Calculated properties

Sn2Si2Ge3C (space group Cm, #8) was studied in PBE (remark: doubtful: the cell and its end members may not have kept one structure), where its E_mix (ref. SnSiGe2 and SnSiC2, both Imm2) equals 156.4 meV/atom.